## chalcopyrite AgAlS2, V_Al^×, under aluminum-rich conditions
DFT-r2SCAN results
unrelaxed formation energy E_f: 6.70 eV

## YScO3 (P63cm), V_Y^×, Wyckoff position 4b at (1/3, 2/3, 0.04), in the Y-rich limit
DFT-r2SCAN results
unrelaxed formation energy E_f: 15.97 eV

## PmTh2Pd (Cmcm), neutral Pm vacancy, Pm-rich
DFT-r2SCAN results
unrelaxed formation energy E_f: 2.93 eV

## BaTi2O5 (C2), V_Ti^×, 4c position, (x, y, z) = (0.17, 0.51, 0.2), titanium-rich environment
DFT-r2SCAN results
unrelaxed formation energy E_f: 16.41 eV
Δμ_tot: 2 μ_B